Computed values

compound  symmetry  theory  result
tetragonal GeNiOPo  #129  r2SCAN+rVV10  magnetisation 0.039 T; spin polarisation at Fermi level 17 %
tetragonal HfInScZn  #99  r2SCAN meta-GGA  magnetisation 0.034 T; spin polarisation at Fermi level 12 %
orthorhombic Al$_2$Ca$_8$In  #71  r2SCAN meta-GGA  magnetisation 0.012 T; spin polarisation at Fermi level 32 %
orthorhombic Cu$_6$MnZn$_5$  #71  r2SCAN meta-GGA  magnetisation 0.33 T; spin polarisation at Fermi level -5 %
orthorhombic AlFeNi$_{14}$  #38  r2SCAN meta-GGA  magnetisation 0.81 T; spin polarisation at Fermi level -66 %
rhombohedral NiO$_{24}$P$_6$Ti$_3$V$_2$  #146  r2SCAN+U  magnetisation 0.21 T
hexagonal Al$_3$Sb$_3$Sc$_{10}$  #189  r2SCAN meta-GGA  magnetisation 0.028 T; spin polarisation at Fermi level -11 %
monoclinic Hf$_3$Mn$_8$V  #8  r2SCAN meta-GGA  magnetisation 0.28 T; spin polarisation at Fermi level 24 %
tetragonal F$_6$PaRb$_2$  #136  r2SCAN meta-GGA  magnetisation 0.054 T
monoclinic CrIr$_2$Na$_2$S$_6$  #12  r2SCAN meta-GGA  magnetisation 0.11 T; spin polarisation at Fermi level 69 %
rhombohedral Se$_2$Te$_3$Y$_6$  #166  r2SCAN+rVV10  magnetisation 0.012 T; spin polarisation at Fermi level 21 %
monoclinic KTi(SO4)2·H2O  P2_1/m  r2SCAN+U  magnetisation 0.065 T
D03 Fe3Ga  Fm-3m  r2SCAN meta-GGA  magnetisation 1.84 T; spin polarisation at Fermi level -72 %
RbIrIO6  P312  r2SCAN meta-GGA  magnetisation 0.077 T
monoclinic HfSc$_4$Zr$_3$  #12  r2SCAN meta-GGA  magnetisation 0.069 T; spin polarisation at Fermi level 5 %
V2OF5  C2  r2SCAN+U  magnetisation 0.35 T